acid-mediated hydrolysis of the silicon–bromine bond by aqueous H$_{3}$O⁺ on a halogen-etched silicon surface modeled as a SiH(SiH$_{3}$)$_{2}$–Br cluster (3 extra explicit H2O, [etchant] = 1 M, associative pathway) was studied in ωB97M-V/C-PCM//B3LYP-D4 (remark: this method missed its lab check; the change with temperature is unreliable; probably too high, as the hydronium must stay beside the bond), where its log10(k$_{Eyring}$/s⁻¹) per bond at 80 °C with 1 mol/L etchant equals 0.7 and its log10(k$_{Eyring}$/s⁻¹) per bond at 160 °C with 1 mol/L etchant equals 1.0.
Within DD-PBE0, amorphous indium gallium oxide (In:Ga = 2:1 in atomic ratio) with interstitial oxygen (peroxo species when q = 0, r(O–In) = 2.10, 2.12 Å and, for the partner atom, r(O′–In) = 2.27, 2.33 Å) (remark: a learned potential made the glass; not checked against measurements, and a related check on crystals missed; a single hole may be bound too weakly; one site in one model) is found to have an effective electron correlation energy (U) of -0.95 eV.
TiP$_{2}$ (Pnma) (r²SCAN meta-GGA geometry, axes labelled c, a, b from longest to shortest) was studied in DFT-HSE06, where its mean Fermi velocity v$_{F}$ equals 4.85 ×10⁵ m/s.
Within LAK on r2SCAN geometries, an O vacancy (charge +1; the missing O was bonded to 2 Ga and 1 Zn; nearest metals Ga at 1.8 Å, Zn at 2.5 Å, Ga at 2.7 Å, Zn at 3.6 Å and Ga at 3.7 Å) in a-Ga-Zn-O (cation ratio Ga:Zn = 1:1) (remark: not checked against measurements; a learned potential made the glass; this form is never the stable one in HSE06) is found to have a second-moment width √M$_{2}$ of the full In, Ga and H ESR hyperfine envelope of 141.9 mT, a square root of the second central moment of the full EPR spectrum due to In, Ga and H hyperfine interactions without the nucleus contributing most of 3.5 mT and an effective fraction of the ~160-atom cell over which the spin is delocalised (participation ratio) of 0.022.
pristine Si-terminated (101) surface of C11b WSi$_{2}$ (as-cut d$_{12}$ = 0.98 Å, second layer (Si), 1x1 surface unit cell) was studied in DFT-r2SCAN (remark: not checked against measurements), where its interband share of electron reflection equals 0.03.
Within ωB97M-V//r2SCAN+rVV10, N2O adsorbed on bare InP(110) (coverage 0.68 per nm², intact) (remark: the same calculation in r2SCAN+rVV10 missed its lab check; at best metastable, as a reacted form is lower in r2SCAN+rVV10) is found to have an energy of adsorption, negative when adsorption is favorable of -0.39 eV.
Within DFT-r2SCAN, an O atom (bonded to 2 In and 2 Ga; 3.50 Å from the defect) at an O vacancy holding one H (charge +1; as H on metal; the missing O was bonded to 3 In and 1 Ga; nearest metals Ga at 1.8 Å, In at 2.3 Å, In at 2.4 Å, Ga at 3.2 Å and In at 3.3 Å) in amorphous In-Ga oxide (In:Ga = 1:1) (remark: such values missed their lab check; a learned potential made the glass) is found to have an electric quadrupole coupling constant C_Q of the O-17 nucleus of 3.97 MHz and an EFG asymmetry parameter η of 0.22.
The Te–vacancy pair (Te$_\text{Si}$–V$_\text{Si}$) in Si-I (M$_{tot}$ = 1 μ_B at q = -1, M$_{tot}$ = 0 μ_B at q = -2) was studied in HISS (remark: it has rearranged away from the named sites; such values missed their lab check), where its lattice relaxation energy in charge state -1, starting from the relaxed structure of charge state -2 equals 0.41 eV and its lattice relaxation energy in charge state -2, starting from the relaxed structure of charge state -1 equals 0.26 eV.